First-principles data

* Co segregated to a substitutional site at the Σ5 (310)[001] STGB in fcc Cu, one Co per 0.20 nm² of grain boundary, 0 K tensile test along the boundary normal without Poisson contraction, 40-site bicrystal, smallest width 3.6 Å, boundary separation 12 Å, strain referenced to the pristine bicrystal length, tensile positive: DFT-PBEsol normal stress at 18% elongation 20.1 GPa, normal stress at 19.5% elongation 20.6 GPa